Simulation summary

[DFT-r2SCAN] NaGdTiO4 (P-421m): formation energy = -3.23 eV per atom
[r2SCAN+rVV10] gallium telluride (Ga₇Te₁₀) (R32): net magnetic moment = 0.00 μB per atom